DFT results

PBEsol ΔSCF on r2SCAN+rVV10 geometries predicts that a surface Hf atom (bonded to 6 O, and to F of the adsorbate; 1.1 Å below the adsorbate-free surface's top heavy atom) beside intact adsorbed hexafluoroacetylacetone (enol) on clean (-111)-oriented monoclinic HfO₂ surface (surface coverage 0.76 nm⁻²) (remark: its lab check passed, but had no case like this; its calibration, in a metal, may not carry over; at best metastable, as a reacted form is lower; less sure for a transition metal in a compound) has a BE(Hf 4f7/2) relative to E_vac of the surface prior to adsorption (single-line experimental calibration) of 21.38 eV.

HSE06 ΔSCF on r2SCAN+rVV10 geometries gives a Hf atom (bonded to 4 O, and to O of the surface) of intact adsorbed Hf(OiPr)4 on hydroxyl-covered (0001) face of alpha-Al₂O₃ bearing 15.3 bridged OH groups per square nanometre (surface coverage 0.73 nm⁻²) (remark: its lab check passed, but had no case like this; its calibration, in a metal, may not carry over; less sure for a transition metal in a compound) a BE(Hf 4f7/2) relative to E_vac of the surface prior to adsorption (single-line experimental calibration) of 20.75 eV.

HSE06 ΔSCF on r2SCAN+rVV10 geometries predicts that a Hf atom (in C13H17HfO; bonded to O and 10 C, and to Si of the surface) of the adsorbed product of the step Si-H* + Hf(MeCp)2Me(OMe) → Si-Hf(MeCp)2(OMe)* + CH4 on H-terminated Si(100)-(2×1) (one H per dimer atom) (surface coverage 0.85 nm⁻²) (remark: its lab check passed, but had no case like this; its calibration, in a metal, may not carry over; the product may have lower forms; less sure for a transition metal in a compound) has a BE(Hf 4f7/2) relative to E_vac of the surface prior to adsorption (single-line experimental calibration) of 20.35 eV.

HSE06 ΔSCF on r2SCAN+rVV10 geometries gives a Hf atom (in C6H15HfN2; bonded to 2 N and C, and to 2 O of the surface) of the adsorbed product of the step O-Hf(NEtMe)3* → O-Hf(NEtMe)(NMeCHMe)* + HNEtMe (earlier: Hf(NEtMe)4 binds at O-H and loses NEtMe as HNEtMe) on α-cristobalite SiO₂ (101) with silanol number αOH = 4.9 nm⁻² (single silanols) (surface coverage 0.61 nm⁻²) (remark: its lab check passed, but had no case like this; its calibration, in a metal, may not carry over; the product may have lower forms; less sure for a transition metal in a compound) a BE(Hf 4f7/2) relative to E_vac of the surface prior to adsorption (single-line experimental calibration) of 20.83 eV.

r2SCAN ΔSCF on r2SCAN+rVV10 geometries predicts that a Hf atom (in C6H18HfN3; bonded to 3 N, and to 3 O of the surface) of the adsorbed product of the step O-H* + Hf(NMe2)4 → O-Hf(NMe2)3* + HNMe2 on hydroxylated hexagonal La₂O₃(0001) with a surface OH concentration of 10.0 × 10¹⁴ cm⁻² (surface coverage 0.83 nm⁻²) (remark: its lab check passed, but had no case like this; one of several forms of this termination; the surface is metastable, as it has a lower form; its calibration, in a metal, may not carry over; the product may have lower forms; a little less sure, as it converged slowly; less sure for a transition metal in a compound) has a BE(Hf 4f7/2) relative to E_vac of the surface prior to adsorption (single-line experimental calibration) of 18.67 eV.

HSE06 ΔSCF on r2SCAN+rVV10 geometries predicts that a Hf atom (in Cl3Hf; bonded to 3 Cl, and to 2 O of the surface) of the adsorbed product of the step O-H* + HfCl4 → O-HfCl3* + HCl on AlN(10-10) with one OH adsorbed at each top-layer Al site and one H at each top-layer N site (surface coverage 1.08 nm⁻²) (remark: its lab check passed, but had no case like this; the surface is metastable, as it has a lower form; its calibration, in a metal, may not carry over; the product may have lower forms; less sure for a transition metal in a compound) has a BE(Hf 4f7/2) relative to E_vac of the surface prior to adsorption (single-line experimental calibration) of 21.71 eV.

r2SCAN ΔSCF on r2SCAN+rVV10 geometries predicts that a Hf atom (in Cl3Hf; bonded to 3 Cl, and to 2 O of the surface) of the adsorbed product of the step O-H* + HfCl4 → O-HfCl3* + HCl on a-InGaZnO₄ functionalized with OH at 6.9 groups/nm² (surface coverage 0.86 nm⁻²) (remark: its lab check passed, but had no case like this; one small patch, and a learned potential made the glass; the surface is metastable, as it has a lower form; its calibration, in a metal, may not carry over; the product may have lower forms; less sure for a transition metal in a compound) has a BE(Hf 4f7/2) relative to E_vac of the surface prior to adsorption (single-line experimental calibration) of 22.02 eV.

HSE06 ΔSCF on r2SCAN+rVV10 geometries gives a Hf atom (in C6H23HfN6Ti; bonded to 3 N, and to 4 N of the surface) of the adsorbed product of the step Hf-N-H* + Ti(NMe2)4 → Hf-N-Ti(NMe2)3* + HNMe2 (earlier: HfCl4 binds at N-H and loses Cl as HCl, then NH3 replaces the grafted group's Cl with NH2, releasing HCl (three times)) on Si₃N₄(0001) (β phase, NH₂: 6.0 nm⁻², NH: 6.0 nm⁻²) (surface coverage 0.67 nm⁻²) (remark: its lab check passed, but had no case like this; its calibration, in a metal, may not carry over; the product may have lower forms; less sure for a transition metal in a compound) a BE(Hf 4f7/2) relative to E_vac of the surface prior to adsorption (single-line experimental calibration) of 19.04 eV.

RPBE ΔSCF on r2SCAN+rVV10 geometries predicts that a Hf atom (bonded to 4 O, and to N of the surface) of intact adsorbed Hf(OMe)4 on clean (100)-oriented TiN surface (surface coverage 0.86 nm⁻²) (remark: its lab check passed, but had no case like this; its calibration, in a metal, may not carry over; less sure for a transition metal in a compound) has a binding energy of the Hf 4f7/2 photoemission line (zero at the Fermi level, calibrated using one measured line) of 15.78 eV.